DFT results

Task: estimate the r2SCAN result for a Ga atom (bonded to 5 O; 3.75 Å from the defect) at an O vacancy holding one H (charge +1; as H on metal; the missing O was bonded to 2 In and 2 Ga; nearest metals In at 2.2 Å, Ga at 2.4 Å, Ga at 2.4 Å, In at 2.8 Å and Ga at 3.4 Å) in a-In-Ga-O (cation ratio In:Ga = 1:1) (remark: not checked against measurements; a learned potential made the glass; without the cell's charged background, about 0.2 eV higher per unit of positive charge; with the core hole its sign may differ).
Answer: Ga 1s binding energy shift without final-state effects, relative to the Ga average in the defect-free film -0.08 eV and Ga 1s BE shift (initial state only, same atom, defective minus pristine) 0.02 eV

Task: estimate the r2SCAN result for a Ga atom (bonded to 4 O; 2.82 Å from the defect) at interstitial H (charge -1; as H on metal; nearest metals Zn at 1.7 Å, In at 1.8 Å, Ga at 2.8 Å, In at 3.2 Å and Zn at 3.2 Å) in amorphous oxide with a metal composition of In:Ga:Zn = 1:3:2 (remark: not checked against measurements; a learned potential made the glass; the structure isn't a minimum in HSE06; usually not the lowest form at this charge; without the cell's charged background, about 0.2 eV higher per unit of positive charge; with the core hole its sign may differ).
Answer: Ga 1s binding energy shift without final-state effects, relative to the Ga average in the defect-free film -0.29 eV and Ga 1s BE shift (initial state only, same atom, defective minus pristine) -0.09 eV

Task: estimate the r2SCAN result for a Ga atom (neighbours O at 1.86, 1.91, 1.94, 1.95 and 2.14 Å; nearest metal Zn at 2.89 Å) in amorphous oxide with a metal composition of In:Ga:Zn = 5:1:6 (non-defective cell, melt-quench realization 2) (remark: not checked against measurements; a learned potential made the glass).
Answer: Ga 1s binding energy shift without final-state effects, relative to the Ga average in the defect-free film 0.11 eV

Q: What does r2SCAN give for a Ga atom (bonded to 4 O; 3.03 Å from the defect) at an O vacancy holding one H (charge +1; as H on metal; the missing O was bonded to 4 Ga; nearest metals Ga at 1.8 Å, Ga at 2.0 Å, Ga at 2.2 Å, Ga at 2.2 Å and Ga at 3.3 Å) in a-In-Ga-O (cation ratio In:Ga = 1:2) (remark: not checked against measurements; a learned potential made the glass; without the cell's charged background, about 0.2 eV higher per unit of positive charge; with the core hole its sign may differ)?
A: The Ga 1s binding energy shift without final-state effects, relative to the Ga average in the defect-free film is 0.29 eV and the Ga 1s BE shift (initial state only, same atom, defective minus pristine) is 0.13 eV.

Task: estimate the r2SCAN result for a Ga atom (bonded to 4 O; 3.50 Å from the defect) at interstitial H (charge -1; as a hydroxyl; nearest metals Ga at 2.4 Å, Zn at 2.5 Å, Zn at 2.5 Å, Zn at 2.9 Å and Ga at 3.1 Å) in amorphous InGaZnO$_{4}$ with a low mass density of 5.53 g cm⁻³ (remark: not checked against measurements; a learned potential made the glass; it may ionize in a larger cell; metals trap two of the electrons, and in HSE06 such forms are almost never as stable as charge +1; includes a lasting rearrangement of the glass; without the cell's charged background, about 0.2 eV higher per unit of positive charge; with the core hole its sign may differ).
Answer: Ga 1s binding energy shift without final-state effects, relative to the Ga average in the defect-free film -0.44 eV and Ga 1s BE shift (initial state only, same atom, defective minus pristine) -0.10 eV

Q: What does r2SCAN give for a Ga atom (bonded to 5 O; 3.18 Å from the defect) at interstitial H (charge +1; as a hydroxyl; nearest metals Ga at 2.4 Å, In at 2.6 Å, In at 2.6 Å, In at 2.9 Å and Ga at 3.2 Å) in amorphous In-Ga-Zn oxide (In:Ga:Zn = 4:1:1) (remark: not checked against measurements; a learned potential made the glass; without the cell's charged background, about 0.2 eV higher per unit of positive charge; with the core hole its sign may differ)?
A: The Ga 1s binding energy shift without final-state effects, relative to the Ga average in the defect-free film is -0.24 eV and the Ga 1s BE shift (initial state only, same atom, defective minus pristine) is 0.06 eV.

Task: estimate the r2SCAN result for a Ga atom (with a share of the trapped electrons; neighbours O at 1.83, 1.83 and 1.93 Å; nearest metal Zn at 2.64 Å; 1.58 Å from the defect) at an O vacancy (charge 0; the missing O was bonded to 1 Ga and 3 Zn; nearest metals Ga at 1.6 Å, Zn at 1.6 Å, Zn at 1.9 Å, Zn at 2.5 Å and Zn at 3.3 Å) in amorphous oxide with a metal composition of In:Ga:Zn = 1:3:6 (remark: not checked against measurements; a learned potential made the glass; with the core hole its sign may differ).
Answer: Ga 1s binding energy shift without final-state effects, relative to the Ga average in the defect-free film 0.17 eV and Ga 1s BE shift (initial state only, same atom, defective minus pristine) 0.28 eV

Task: estimate the r2SCAN result for a Ga atom (with a share of the trapped electrons; neighbours O at 1.87, 1.90 and 1.93 Å; nearest metal Zn at 2.53 Å; 1.55 Å from the defect) at an O vacancy (charge 0; the missing O was bonded to 1 Ga and 2 Zn; nearest metals Ga at 1.5 Å, Zn at 1.6 Å, Zn at 1.7 Å, Zn at 3.2 Å and Ga at 3.3 Å) in amorphous oxide with a metal composition of In:Ga:Zn = 1:1:2 (remark: not checked against measurements; a learned potential made the glass; with the core hole its sign may differ).
Answer: Ga 1s binding energy shift without final-state effects, relative to the Ga average in the defect-free film 0.16 eV and Ga 1s BE shift (initial state only, same atom, defective minus pristine) 0.43 eV